Compound & Symmetry & System & Theory & Remark & Result \\
\hline
In-Ga-Zn oxide (amorphous, 10:1:1 metal atomic ratio) & - & O atom (bonded to 4 In; 2.72 Å from the defect) at interstitial H (charge -1; as a hydroxyl; nearest metals Zn at 2.5 Å, In at 2.6 Å, In at 2.8 Å, In at 2.9 Å and In at 3.3 Å) & r²SCAN & not checked against measurements; a learned potential made the glass; it may ionize in a larger cell; metals trap two of the electrons, and in HSE06 such forms are almost never as stable as charge +1; without the cell's charged background, about 0.2 eV higher per unit of positive charge; with the core hole its sign may differ & initial-state O 1s core-level binding energy shift relative to the O average in the defect-free film 0.02 eV; defect-induced initial-state shift in the O 1s binding energy of the same atom -0.12 eV \\
SiH$_{2}$Cl$_{2}$* dissociation into SiHCl$_{2}$* and H* on the Si-terminated (112) surface of tetragonal WSi$_{2}$ with 6.4 preadsorbed Br atoms per nm² & - & 1.24 nm² surface supercell & RPBE//rev-vdW-DF2 & the layer has a lower arrangement that the search missed; the barrier may be too high, as the path starts above the reactants' lowest state; the surface itself rearranges; the layer rearranges into a higher form than its reference, and a lower one may exist & transition-state level on the energy profile, with the gas-phase reactant as zero 2.64 eV \\
acetic acid adsorbed on fluorinated MgO(111), with 13.1 bridging F per nm² & - & 1.09 intact molecules per nm² & r2SCAN+rVV10 & not checked against measurements & adsorbate binding energy E$_{b}$ (more negative = stronger binding) -0.30 eV \\
Co(0001) (clean surface) & - & ordered monolayer of the alcohol C10H5F17O (R-OH → RO* + ½ H2, R = 1H,1H,2H,2H-perfluorodecyl), grafting density 2.72 molecules/nm², 1 per simulation cell & r2SCAN+rVV10 on rev-vdW-DF2 geometries & not checked against measurements & energy change per molecule on reaction of the gas with the uncoated surface (negative if energy is released) -1.60 eV; substrate workfunction (WF) before SAM deposition 5.11 eV \\
Au(111) surface carrying 10.3 adsorbed chlorine atoms per nm², with no termination before adsorption & - & removal of one surface atom as AuCl2(g), surface unit cell of 0.87 nm² & RPBE//r2SCAN+rVV10 & not checked against measurements; a rebuilt layer, which a real surface needn't reach; an upper bound & energy of removal at the most favourable site found, using surface ligands where any are needed 0.79 eV \\
2D SnGeSe$_{2}$ (SnS prototype), top Ge+Se, bottom Sn+Se & - & optimized after seeding polar displacements & PBEsol & not checked against measurements & VBM relative to the vacuum level above -4.574 eV; conduction-band minimum (CBM) measured from the upper-surface vacuum level -3.761 eV \\
reaction of aqueous NH$_{2}$O⁻ with the SiH$_{2}$(OH)–SbH$_{2}$ cluster (Sb-doped Si model) breaking the Si–Sb bond & - & plus 3 explicit H2O, etchant conc. 1 M, proceeding associatively & ωB97M-V/SMD//B3LYP-D4 & this method missed its lab check & Gibbs free energy of the reactant complex relative to the separated reactants at 25 °C -19.7 kJ mol⁻¹; Gibbs energy of activation Δ‡G for TS1 measured from the isolated reactants (formation of the Si-O bond, 25 °C) 15.7 kJ mol⁻¹; relative free energy ΔG of the adduct IM1 at 25 °C (separated reactants taken as zero) -31.4 kJ mol⁻¹; Gibbs energy at 25 °C of the second transition state, where the silicon–antimony bond breaks, referenced to infinitely separated reactants -20.7 kJ mol⁻¹; relative Gibbs energy ΔG of INT2 (bond cleaved, incoming group bound to the central atom, 25 °C, separated reactants as zero) -50.4 kJ mol⁻¹; free energy of the third activated complex (H transfer) relative to the sum of the individual reactant free energies at 25 °C -18.5 kJ mol⁻¹ \\
bare, unpassivated (001) surface of the C54 polymorph of TiSi$_{2}$ & - & N atom (bonded to 2 C and Ta; N-C 1.45 Å, N-Ta 1.98 Å) of intact adsorbed Ta(NMe2)5, adsorbed at a surface density of 0.64 × 10¹⁴ per cm² & PBEsol ΔSCF on r2SCAN+rVV10 geometries & not checked against measurements; the thin slab distorts; the surface is metastable, as it has a lower form; at best metastable, as a reacted form is lower; the hole is probably overscreened in this small cell; a charge-transfer final state, so the main line may lie higher & core-level N 1s binding-energy shift (relative to N bonded to 2 C and Ta in gaseous Ta(NMe2)5, 1.45, 1.45 and 1.98 Å from its heavy neighbours, after adding the adsorbate-free surface's work function) -0.12 eV \\
clean, distorted cubic TaN(100) surface & - & Ru atom (bonded to 7 C, and to Ta of the surface) of intact adsorbed Ru(EtCp)2, adsorbed at a surface density of 0.65 × 10¹⁴ per cm² & PBEsol ΔSCF on r2SCAN+rVV10 geometries & its lab check passed, but had no case like this; the thin slab distorts; the surface is metastable, as it has a lower form; a lower magnetic state wasn't used; partly dissociated, with a bond stretched by over 18%; the slab is probably too thin, so it may be 0.4 eV off; its calibration, in a metal, may not carry over; a bond of the surface opens; less sure for a transition metal in a compound & Ru 3d5/2 core-level binding energy (CLBE, Fermi-level reference, aligned to one measured peak) 279.44 eV \\
amorphous Ga2O3 & - & O atom (bonded to 3 Ga; 3.10 Å from the defect) at interstitial H (charge -1; as a hydroxyl; nearest metals Ga at 2.5 Å, Ga at 2.5 Å, Ga at 2.8 Å, Ga at 2.9 Å and Ga at 3.1 Å) & r²SCAN & such values missed their lab check; a learned potential made the glass; metals trap two of the electrons & C_Q(¹⁷O) 5.91 MHz; η (EFG) 0.71 \\
homogeneous gas-phase silylation step WOF$_{4}$ + SiHCl$_{3}$ → WO(SiCl$_{3}$)F$_{3}$ + HF & - & - & r2SCAN-D4//ωB97X-D3(BJ) (ωB97X-V for some structures) & not checked against measurements & enthalpy of activation at 298 K (singlet pathway, from separated reactants) 191.1 kJ mol⁻¹ \\
HfSiO4 & I41/amd & Ti on Hf's site, charge -1, spin 1/2, about D2d symmetry, nucleus: Si with 4 O at 1.61 to 1.63 Å, 3.6 Å from the atom with the most spin, mean of 4 alike & r2SCAN on HSE06 geometries & the isotropic part lacks core polarization & Si-29 contact hyperfine constant 0.64 MHz; silicon-29 dipolar hyperfine coupling constant (A∥ − A$_{iso}$)/2 0.29 MHz \\
Fe(C$_{6}$H$_{4}$NS)(C$_{5}$H$_{5}$) in the solid state & - & molecular crystal, SG Pnma, 4 f.u./primitive cell & PBE0-D4//rev-vdW-DF2 & the same calculation in rev-vdW-DF2 missed its lab check on differences between like compounds; melting and decomposition are ignored; this method overstates metal-organics' vapor pressures, on average over tenfold & decimal logarithm of the saturated vapour pressure in Pa at 25 °C -0.8; decimal logarithm of the saturated vapour pressure in Pa at 75 °C 1.6; decimal logarithm of the saturated vapour pressure in Pa at 125 °C 3.3; decimal logarithm of the saturated vapour pressure in Pa at 175 °C 4.7; T$_{sub}$(P$_{vap}$ = 1 Torr) 363 K \\
acac ligand detachment from Rh(acac)3* to give Rh(acac)2* + acac* on Rh(211) with B preadsorbed at 11.2 × 10¹⁴ atoms/cm² & - & 1.78 nm² cell, acac: acetylacetonate & r2SCAN+rVV10//rev-vdW-DF2 & the same calculation in rev-vdW-DF2 missed its lab check on clean surfaces' barriers; the energy of spin polarization is rev-vdW-DF2's; DFT didn't follow the whole path; the slab's lower magnetic state isn't used & transition-state level on the energy profile, with the gas-phase reactant as zero -1.83 eV \\
gaseous Ti(GeH3)(NMe2)3⁻ & - & doublet, anion of: tris(dimethylamido)(germyl)titanium & ωB97X-D3(BJ) & - & ZPE correction 7.199 eV \\
Ga atom inserted into amorphous HfO$_{2}$ & - & charge state 0, averaged over the lowest-energy site in each cell & r²SCAN & a learned potential made the glass; charge or spin leaves the guest in some cells & net Bader charge of Ga 0.52 e; N↑ − N↓ 1 Bohr magnetons \\
amorphous ternary oxide containing gallium and zinc in a mole ratio of 1 to 5 & - & O atom (neighbours Zn at 1.92 Å (which has 3 O), Zn at 1.92 Å (5 O), Zn at 1.95 Å (4 O), Zn at 1.96 Å (3 O); 2.53 Å from the defect) at an O vacancy holding one H (charge -1; as H on metal; the missing O was bonded to 4 Zn; nearest metals Zn at 1.6 Å, Zn at 1.7 Å, Zn at 1.7 Å, Zn at 2.2 Å and Zn at 3.5 Å) & r²SCAN & such values missed their lab check; a learned potential made the glass; metals trap two of the electrons, and in HSE06 such forms are almost never as stable as charge +1 & C_Q(¹⁷O) -1.37 MHz; η (EFG) 0.30 \\
cation-codoped polar orthorhombic HfO$_{2}$ containing Ga (9.38% of cation sites) and V (9.38% of cation sites) & - & fully relaxed (zero stress), one Hf$_{26}$Ga$_{3}$V$_{3}$O$_{64}$ SQS realization, single ferroelectric domain, Voigt axes 1 ∥ long lattice vector and 3 ∥ P counted from fluorite & r²SCAN & not checked against measurements & C$_{44}$ 77 GPa; C$_{55}$ 18 GPa; C$_{66}$ 77 GPa \\
SiH3 adsorbed on Co/Si-terminated CoSi(100) precovered with 1.9 (Cp) per nm² & - & 1.56 nm² cell & optB88-vdW//rev-vdW-DF2 & the same calculation in rev-vdW-DF2 missed its lab check on clean surfaces; the clean surface's cell may differ in width & ΔE$_{ads}$ relative to the clean surface (positive = weaker adsorption) -0.10 eV \\
ZnO(0001) (wurtzite, hydroxylated, 5.6 bridging OH/nm²) & - & C atom (in C5H15N2Sn; bonded to 3 H and Sn) of the adsorbed product of the step O-H* + SnMe(NMe2)3 → O-SnMe(NMe2)2* + HNMe2, adsorbed at a surface density of 0.92 × 10¹⁴ per cm² & PBEsol ΔSCF on r2SCAN+rVV10 geometries & not checked against measurements; the slab has an unscreened polarization field; the product may have lower forms & core-level C 1s binding-energy shift (relative to C bonded to 3 H and Sn in gaseous SnMe(NMe2)3) -3.02 eV \\
bulkward diffusion of F at tetragonal-phase MoSi$_{2}$(110) (Mo/Si termination) & - & the most weakly bound atom of an adsorbed layer of 5.6 F atoms/nm² (3 per cell), with the others left on the surface, from its most stable site on the surface to that 2.15 to 4.3 Å deep & r2SCAN+rVV10 on rescaled rev-vdW-DF2 geometries & not checked against measurements; a lower route may have been missed; the saddle leads to a state with a displaced host atom & E$_{a}$ (overall, without ZPE) 5.40 eV \\
rutile SnO2 & P42/mnm & Al on Sn's site next to Ga on Sn's site, in its lowest form at each charge & DD-r2SCAN & the supercell may bias an open shell's anisotropy; not checked against measurements & ∂E^f/∂ε$_{biax}$, (001) plane, tensile ε > 0, q = -1, E$_{F}$ = VBM 117 meV/%; strain coefficient of the formation energy for uniaxial stress along [100], tension positive, charge state q = -1, E$_{F}$ = VBM 23 meV/% \\
wurtzite AlN & P63mc & Co on Al's site, charge +1, 5 unpaired electrons, no free-carrier scattering, 1e20 defects/cm³, 300 K, relaxation-time approximation & PBEsol (partly with r2SCAN force constants) + T-matrix and Boltzmann transport & the same calculation in r2SCAN missed its lab check on dopants that give free carriers; the defect's scattering is probably a little low; leaves out scattering by the defect's spin or reorientation & phonon frequency f_50 at 50% of the accumulated κ$_{ph}$ 3.4 THz; MFP below which phonons contribute 50% of the lattice thermal conductivity 470 nm \\
polar o-HfO$_{2}$ with 12.5% of the cations replaced by Gd and 3.12% of the O sites left vacant as compensation & - & epitaxially strained to the (111) plane of the polar phase at +2% biaxial strain, in its own lowest-energy orientation, single Hf$_{28}$Gd$_{4}$O$_{62}$ SQS & r²SCAN & not checked against measurements & shortest edge length of the pseudo-cubic unit cell 5.147 Å; pseudocubic lattice parameter b$_{pc}$, with a$_{pc}$ ≤ b$_{pc}$ ≤ c$_{pc}$ 5.151 Å; longest pseudocubic axis 5.303 Å \\
alpha-O$_{2}$Te & - & gold interstitial & r2SCAN with HSE06 band edges & a lower state may be missing; a further charge may be stable; the carriers may be the host's own & most positive stable charge state 3 e; lowest value of q among the stable charge states -1 e \\
O interstitial at SiO$_{2}$/polar Al$_{0.25}$Ga$_{0.75}$N interfaces & - & 0.4 Å into the amorphous SiO2 from interface 2, the N face, (000-1), of Al0.25Ga0.75N against SiO2, bonded to 1 N + 1 Si at charge +1, bonded to 1 Al + 1 Ga + 1 Si at charge -2 & HISS & one site in one model; shallow levels aren't counted; includes a wider rearrangement of the stack & equilibrium trap charge state with the Fermi level at E$_{v}$ of Al$_{0.25}$Ga$_{0.75}$N 1 e; favored charge state under n-type-limit conditions, E$_{F}$ = E$_{C}$ of Al$_{0.25}$Ga$_{0.75}$N -2 e \\
hydroxylated α-Al$_{2}$O$_{3}$(0001) with a bridging OH density of 15.3 nm⁻² & - & band of the antisymmetric Mo-O stretch of O bonded to two Al and Mo (mixed with the skeletal bend at Al bonded to six O; 2 modes per cell) at the reacting site after the step O-H* + (O)2MoF4* → (O)3MoF3* + HF (earlier: MoF6 binds at O-H and loses F as HF, then the grafted group loses F as HF to another O-H), 1.4 nm² supercell & r2SCAN+rVV10 & such values missed their lab check in r2SCAN+rVV10; the product may have lower forms; less sure, as it couples to atoms that were held & intensity-weighted ⟨ν̃_harm⟩ 740 cm-1 \\
a shorted capacitor of polar (Pca21) Hf0.5Zr0.5O2 (001) between W(110) electrodes & - & 8 cation planes thick, ordered alloy, bcc W strained to fit the film, abrupt single-domain model, polarization counted from cubic fluorite, with La in place of all the outermost cations and 1/2 O removed for each outermost cation at its top interface, polarized toward the top interface & LDA on r2SCAN+rVV10 geometries & not checked against measurements & ΔΦ$_{Bn}$ (top interface, vs. stoichiometric interface) -0.43 eV \\
TeZn & F$\bar{4}$3m & under uniaxial tension along [110], all other stress components relaxed & RPBE & - & true axial stress σ$_{t}$ under 30% tensile strain 5.83 GPa \\
In-Ga-Zn oxide (amorphous, 1:3:6 metal atomic ratio) & - & O atom (neighbours Zn at 1.90 Å (which has 4 O), Zn at 1.92 Å (4 O), Zn at 1.96 Å (4 O), Zn at 2.34 Å (4 O); 2.35 Å from the defect) at an O vacancy (charge 0; the missing O was bonded to 1 Ga and 3 Zn; nearest metals Zn at 1.5 Å, Ga at 1.6 Å, Zn at 2.0 Å, Zn at 2.7 Å and Zn at 3.5 Å), convolved with a 1 eV broadening function, energies calibrated on the observed peak of ZnO & r2SCAN with half a core hole & such values missed their lab check; a learned potential made the glass & O K-edge absorption threshold (taken at a cross-section of 0.25 Mb) 531.35 eV; O K-edge absorption centroid position in the 528–548 eV window 538.71 eV; X-ray absorption peak energy E$_{p}$ (O K edge, 1st of 3 peaks) 533.6 eV; energy position of oxygen K-edge XANES peak 2 of 3 536.7 eV; energy of the 3rd of 3 absorption maxima at the oxygen K edge 544.9 eV \\
six-coordinated surface site of GaF$_{3}$(01$\bar{1}$2) & - & reaction Ga(NMe2)2* + F* + Ga(NMe2)3(g) → Ga(NMe2)3* + GaF(NMe2)2(g) at a top Ga atom (originally bonded to 6 F), surface unit cell of 2.01 nm² & RPBE//r2SCAN+rVV10 & not checked against measurements; a state may be metastable & reaction energy of the ligand uptake step -0.54 eV \\
S vacancy with 2 F atoms added near the interface between amorphous HfO$_{2}$ and monolayer WS$_{2}$ & - & defect depth 1.5 Å from interface 1, host monolayer WS$_{2}$ & HSE06+D3(BJ) & one site in one model; shallow levels aren't counted; includes a wider rearrangement of the stack & stable charge state with the Fermi level at the VBM of monolayer WS$_{2}$ 2 e; thermodynamically stable charge state q at E$_{F}$ = E$_{c}$ of monolayer WS$_{2}$ -2 e \\